Within DFT (r2SCAN), a (11-20) thin film of gadolinium platinum phosphide (GdPtP) (thickness ~10 Å, Y replacing the outermost Gd atoms) is found to have a density of states within about 0.2 eV of the Fermi level of 0.285 states/eV per atom, a spin polarisation near the Fermi level of 5.76 % and a largest spin moment on one atom of 7.091 μB. Within DFT (r2SCAN), Mg3Ag3Zn2 intermetallic (Immm, orthorhombic) is found to have a density of states within about 0.2 eV of the Fermi level of 0.210 states/eV per atom. Within DFT (PBEsol), the (10-10) surface of Au2Cu3InSn6 intermetallic (P-3m1, trigonal) (t_film = 7.4 Å) (remark: doubtful) is found to have a density of states within about 0.2 eV of the Fermi level of 0.400 states/eV per atom. ScRu2Bi intermetallic (Fm-3m, cubic) was studied in mBEEF, where its density of states within about 0.2 eV of the Fermi level equals 0.079 states/eV per atom.